Compound, Space group, System, Method, Remark, Top optical phonon [cm-1]
CdZnTe2, #115, "+2.4% biaxial strain in the (110) plane, other dimensions held", bond-order (force field), without LO-TO splitting, 223